Calculated properties

- β-ZrF4(100) with one added ZrF4 unit, ligand transfer F* + BCl3 → Cl* + BFCl2, which hands Cl to the added Zr atom (originally bonded to 6 F), 1.54 nm² cell: r2SCAN+rVV10 new Cl–Zr bond length in the product 2.35 angstrom